DFT results

harmonic transition-state theory on optB88-vdW//rev-vdW-DF2 predicts that the dissociation of adsorbed NH into adsorbed H and N on Ni/Si-terminated NiSi(111) (remark: the same calculation in rev-vdW-DF2 missed its lab check on barriers) has a log10 of the forward rate constant in s⁻¹ at 200 °C of -1.0, a log10 of the forward rate constant in s⁻¹ at 300 °C of 1.5, a log10 of the forward rate constant in s⁻¹ at 400 °C of 3.2 and a log10 k_b (s⁻¹ per site, unit coverages) at 300 °C of 1.7.
r2SCAN meta-GGA predicts that purple plague (AuAl2) (space group Fm-3m) (CaF2-type, under uniaxial tensile stress along [111]) (remark: not checked against measurements) has an ε_eng at peak tensile stress of 22.5 %.
a mean-field microkinetic model on r2SCAN+rVV10//rev-vdW-DF2 (worse than guessing on published processes) predicts that CoSi2 growth by thermal ALD from cobalt acetylacetonate, Co(acac)2, and then SiH3CH3 on silicon-terminated CoSi2(111) (doses: 10 Pa for 2 s then 100 Pa for 10 s, with 5 s purges, acac: acetylacetonate) (remark: this model missed its lab check; growth from the precursor alone may be false; the model has no sink for the precursor's carbon, so any that stays limits growth; the precursor may be bound too weakly, as this method favours another spin; saturation is unsure, as dense layers rebuild the surface; no growth of CoSi2, with solid C favoured; that may be false, as this functional puts deposition too far uphill) has a net Co growth per cycle at 200 °C of 0.00 atoms/nm² and a net Si growth per cycle at 200 °C of 0.00 atoms/nm².
r2SCAN+rVV10//rev-vdW-DF2 predicts that the reaction Ir(MeCp)(chd)* → Ir(MeCp)* + chd* on Ir(111) (chd: 1,3-cyclohexadiene) (remark: this method puts whole depositions too far uphill) has a reaction energy with each species adsorbed separately of -3.40 eV.
r2SCAN ΔSCF on r2SCAN+rVV10 geometries gives a C atom (bonded to H, N and C) of intact adsorbed pyrrole on dried amorphous SiO2, with strained, exposed Si and 1.4 free OH per nm² (coverage 0.69 per nm²) (remark: its lab check passed, but had no case like this; one small patch, and a learned potential made the glass; the surface is metastable, as it has a lower form; less sure, as electrons probably drifted into a level that the hole pulls down) an E_B(C 1s) (adsorbate-free surface E_vac = 0, calibrated to one experimental line) of 292.70 eV.
HSE06-D3(BJ)//r2SCAN+rVV10 predicts that the reaction Al* + TMEDA(g) → Al(TMEDA)* (TMEDA = tetramethylethylenediamine) at a top Al atom (originally bonded to 2 O and 2 F) on F-covered amorphous Al2O3 (7.2 F atoms/nm²) (periodic surface cell, 1.11 nm² in area) (remark: not checked against measurements; one patch of a glass that a learned potential made; the surface is metastable, as it has a lower form) has an energy change on ligand uptake of -2.01 eV.
RPBE gives sulfur at the coincidence-lattice interface between the (001) faces of Mo and TiN (areal solute density 1/0.79 nm⁻², commensurate 8:9 surface cells, θ = 45°, ε(TiN) = -0.7%, -0.7%) (remark: the same calculation in r2SCAN missed its lab check; an idealized interface, with no sites tried inside the TiN) a Rice-Wang change in work of separation per solute atom, solute on the TiN fracture surface (negative if embrittling) of 0.03 eV.
HSE06 hybrid DFT gives yttrium tetraboride (YB4) (space group P4/mbm) (r2SCAN lattice parameters and atomic positions) a ρ₀λ product along a (constant mean free path approximation) of 43.5 ×10⁻¹⁶ Ω m², a ρλ along the c axis at constant λ of 20.9 ×10⁻¹⁶ Ω m² and a ρλ product (constant mean free path, from the direction-averaged conductivity) of 32.0 ×10⁻¹⁶ Ω m².
HSE06-D3//r2SCAN+rVV10 gives NbCl5 adsorbed on hydroxylated monoclinic ZrO2(-111) with 4.5 × 10¹⁴ bridging OH per cm² (associative (non-dissociative) adsorption at 0.75 nm⁻²) (remark: not checked against measurements; a bond of the surface opens) an electronic adsorption energy ΔE_ads, exothermic negative of -3.28 eV.
a collision-limit estimate on r2SCAN-D4//PBE0-D3(BJ) predicts that the gas-phase reaction Ga(OH)3 → Ga(OH)2 + OH (remark: not checked against measurements) has a log10 of the upper-bound first-order rate constant (s⁻¹) in the high-pressure limit at 200 °C of -26.4, a log10 of the upper-bound first-order rate constant (s⁻¹) in the high-pressure limit at 300 °C of -18.6 and a log10 of the upper-bound first-order rate constant (s⁻¹) in the high-pressure limit at 400 °C of -13.2.
PBE0-D3(BJ)//ωB97X-D3(BJ) predicts that the gas-phase oxidative addition Rh(MeCp) + H2O → RhH(MeCp)(OH) (remark: the same calculation in ωB97M-V missed its lab check on activation energies) has a ΔH‡(298 K) relative to separated reactants on the singlet surface of 19.3 kJ/mol.
LAK + Boltzmann transport with a constant mean free path predicts that TiSnSb (space group Fddd) (r2SCAN-optimized geometry with lattice parameters a < b < c) (remark: not checked against measurements) has a Δρ_⊥/ρ_0 (orbital, averaged over three axes, Bλ = 100 T·nm) of 2.2 %, a Δρ_⊥/ρ_0 (orbital, averaged over three axes, Bλ = 1000 T·nm) of 53 %, an orbital Δρ_∥/ρ_0 averaged over three axes at Bℓ = 100 T·nm of 0.95 % and an orbital Δρ_∥/ρ_0 averaged over three axes at Bℓ = 1000 T·nm of 18 %.
LAK + Boltzmann transport with a constant mean free path gives LuCd2 (space group P6/mmm) (r2SCAN structure) (remark: the same calculation in r2SCAN missed its lab check; the lattice has imaginary phonons at 295 K in one or more functionals; the mean Hall coefficient's sign depends on the scattering that is assumed) an ordinary Hall coefficient for B ∥ a and ω_cτ ≪ 1 at 295 K (R_H < 0 for electrons) of -1.55 ×10⁻¹⁰ m³/C, an ordinary Hall coefficient R_0 in the low-field limit (T = 295 K, H ∥ c, negative for electrons) of 2.33 ×10⁻¹⁰ m³/C and an orientation-averaged normal Hall coefficient at 295 K (low field, negative for n-type conduction) of -0.257 ×10⁻¹⁰ m³/C.
r2SCAN molecular dynamics predicts that one impact of a neutral 15 eV He atom on pristine tungsten (100) surface (normal incidence, impact parameters 1.08 Å to top-layer W and 1.44 Å to W at depth 1.5 Å, slab at 0 K, depth measured from the topmost host atom, positive inward) (remark: one trajectory, not a mean) has a projectile depth in the 16.4 fs snapshot of 0.16 Å, a projectile depth in the 19.9 fs snapshot of 0.36 Å, a projectile depth in the 28.6 fs snapshot of -0.15 Å, a projectile depth in the 32.7 fs snapshot of -0.68 Å, a projectile depth in the 41.2 fs snapshot of -2.36 Å and a projectile depth in the 46.5 fs snapshot of -3.50 Å.
r2SCAN+rVV10 predicts that wurtzite Al0.67Sc0.33N doped with Mg on 6.25% of cation sites and charge-compensated by vacancies on 2.08% of the N sites (fully relaxed, single Al29Sc16Mg3N47 SQS) (remark: not checked against measurements) has a unit-cell dimension a of 3.290 Å and a c-axis length of 4.981 Å.
rev-vdW-DF2 gives Ir(cod) adsorbed on Al/Ir-terminated IrAl(110) (cod: 1,5-cyclooctadiene) a net Bader charge of the adsorbate of -0.63 e, an adsorption-induced work function change at a coverage of one adsorbate per 1.02 nm² of -0.94 eV and a highest harmonic wavenumber of the adsorbate of 3039 cm-1.